Computed values

r2SCAN+rVV10 gives the point defect Br_{Te} (site 3 of 4) in monoclinic W3MoSe4Te4 (space group Pm, #6) (doped with 12.5% bromine) a density of states within about 0.4 eV of the Fermi energy of 0.257 states/eV per atom.

LDA gives the (100) monoclinic In3Ga2Te5 surface (space group C2/m, #12) (film thickness 10.9 Å) (remark: doubtful: it includes the strain energy of another functional's geometry) a specific surface energy of 0.52 J/m2.